Calculations on H_i in a-SnO2 with HSE06 + transition-state theory with r2SCAN prefactors (remark: a learned potential made the glass; the activation energy is too high, to judge by measurements on In-Ga-Zn oxides) yield a σ(Ea) of the defect diffusivity across samples, q = +1, T = 100–400 °C of 0.19 eV.
With HSE06 + transition-state theory with r2SCAN prefactors, we obtain for H interstitial in amorphous In-Ga-Zn-O (In:Ga:Zn = 1:4:1) (remark: a learned potential made the glass; the activation energy is too high, to judge by measurements) a σ(Ea) of the defect diffusivity across samples, q = +1, T = 100–400 °C of 0.13 eV.